{"formula": "Au3IrOF4", "sg": "P-1", "xc": "r2SCAN", "density [g/cm3]": 10.41, "energy relative to the most stable decomposition products [meV/atom]": 2, "E_coh [eV per atom]": 3.60, "DOS(E_F) [per eV per atom]": 0.23}
{"formula": "In2GeO2", "sg": "C2/m", "xc": "r2SCAN", "density [g/cm3]": 5.76, "energy relative to the most stable decomposition products [meV/atom]": 12, "E_coh [eV per atom]": 4.10}
{"formula": "ZnCo2HfO6", "sg": "C2/m, #12", "xc": "r2SCAN+U", "density [g/cm3]": 6.25, "energy relative to the most stable decomposition products [meV/atom]": 295}
{"formula": "Mn4Ir3Al", "sg": "P4/mmm, #123", "xc": "r2SCAN", "density [g/cm3]": 12.36, "energy relative to the most stable decomposition products [meV/atom]": 38, "E_coh [eV per atom]": 5.27, "DOS(E_F) [per eV per atom]": 0.19}
{"formula": "V2OCl4", "sg": "Pmmn", "xc": "r2SCAN+U+rVV10", "density [g/cm3]": 2.78, "energy relative to the most stable decomposition products [meV/atom]": 27}
{"formula": "BePtSe3", "sg": "P63/mmc", "xc": "r2SCAN+rVV10", "density [g/cm3]": 6.78, "energy relative to the most stable decomposition products [meV/atom]": 98, "E_coh [eV per atom]": 4.17}
{"formula": "YZrAsS5", "sg": "P2_1, #4", "xc": "r2SCAN+rVV10", "density [g/cm3]": 4.20, "energy relative to the most stable decomposition products [meV/atom]": 97, "E_coh [eV per atom]": 5.01}
{"formula": "LuPtAu", "sg": "P-62m", "xc": "r2SCAN", "density [g/cm3]": 16.02, "energy relative to the most stable decomposition products [meV/atom]": 66, "E_coh [eV per atom]": 5.49, "DOS(E_F) [per eV per atom]": 0.44}
{"formula": "MgNpRuO6", "sg": "Cmm2, #35", "xc": "r2SCAN", "density [g/cm3]": 7.23, "energy relative to the most stable decomposition products [meV/atom]": 18, "E_coh [eV per atom]": 5.67, "DOS(E_F) [per eV per atom]": 0.14}
{"formula": "LiFe2Ni3Sb3", "sg": "Imm2", "xc": "r2SCAN", "density [g/cm3]": 7.36, "energy relative to the most stable decomposition products [meV/atom]": 37, "E_coh [eV per atom]": 3.85, "DOS(E_F) [per eV per atom]": 0.19}
{"formula": "Nb2SiO7", "sg": "P2/c", "xc": "r2SCAN+rVV10", "density [g/cm3]": 4.54, "energy relative to the most stable decomposition products [meV/atom]": 46, "E_coh [eV per atom]": 6.75}
{"formula": "MgGe2Se5", "sg": "P-1, #2", "xc": "r2SCAN+rVV10", "density [g/cm3]": 4.57, "energy relative to the most stable decomposition products [meV/atom]": 88, "E_coh [eV per atom]": 3.45}